{"formula": "HfO2 in the tetragonal P42/nmc structure with Ag replacing 6.25% of the cations, charge-balanced by vacancies on 4.69% of the O sites", "case": "no applied stress, one SQS realization with cell contents Hf30Ag2O61", "xc": "r2SCAN+rVV10", "remark": "the tetragonal cell is distorted, and is tetragonal only on average", "mean Bader charge of Ag [e]": 0.68, "mean Bader charge of Hf [e]": 2.73, "mean Bader charge of O [e]": -1.36}